Calculated properties

1. SrPd3Zn2 (P6/mmm), (11-20) surface: DFT-r2SCAN E_vac − EF 3.66 eV
2. orthorhombic intermetallic Fe13Ga3 (Amm2): DFT-r2SCAN magnetic moment 2.11 μB per atom
3. orthorhombic intermetallic ZrPd2Zn (Pmmn), (021) slab: DFT-r2SCAN E_vac − EF 4.24 eV
4. Sr8Hf7VN16 (C2/m): r²SCANh largest atomic magnetic moment 0.85 μB, magnetic polarization J 0.00 T
5. tetragonal intermetallic ThNi2Sn2 (P4/nmm): DFT-r2SCAN enthalpy of formation -0.53 eV per atom
6. monoclinic barium gallium arsenide (BaGa2As2) (P21/c), (10-1) slab: r²SCAN+rVV10 E_surf 0.64 J/m2
7. BaZn2O3 (Immm): r²SCAN+rVV10 incompressibility 133 GPa
8. tetragonal scandium iridium silicide (Sc3Ir5Si2) (P4/mbm): DFT-r2SCAN rigidity modulus 110 GPa, Young's modulus 280 GPa
9. orthorhombic hafnium thallium nitride (Hf4TlN2) (Cmcm): DFT-r2SCAN mass per unit volume 14.06 g/cc, energy relative to competing phases 123 meV per atom, cohesive energy of the solid 6.35 eV per atom, total DOS at the Fermi energy 0.32 per eV per atom
10. columbite-type NiV2O6 (Pbcn): r²SCAN+U enthalpy of formation -2.10 eV per atom
11. Nb3MoO8 (Cm): r²SCAN+U+rVV10 calculated smallest direct gap 0.42 eV
12. orthorhombic silver scandium selenide (AgScSe2) (P212121): r²SCAN+rVV10 mass per unit volume 5.88 g/cc, energy relative to competing phases 22 meV per atom, cohesive energy of the solid 4.46 eV per atom; vs experiment: density 5.33 g/cm³ (orthorhombic, AgErSe2 type, X-ray density)
13. cubic palladium zirconium fluoride (PdZrF6) (Fm-3m): DFT-HSE06 (remark: the magnetic order is undecided) largest atomic magnetic moment 1.52 μB, magnetic polarization J 0.00 T
14. monoclinic barium indium phosphide (BaIn2P2) (P21/m): r²SCAN+rVV10 elongation of the equilibrium crystal shape 1.08, flatness of the crystal's equilibrium form 1.04, area fraction of the dominant facet family in the Wulff shape 59 %, Wulff-shape surface energy Σγ_hkl A_hkl/ΣA_hkl 0.61 J/m2, formation energy of a 5 nm nanoparticle -0.622 eV per atom, sphericity (Wulff construction) 0.832
15. Na2CdGe2Se6 (Cc): r²SCAN+rVV10 mass per unit volume 4.32 g/cc, energy relative to competing phases 5 meV per atom, cohesive energy of the solid 3.24 eV per atom
16. rhombohedral ordered Bi2Te1.5Se1.5 (R3m): r²SCAN+rVV10 enthalpy of formation -0.37 eV per atom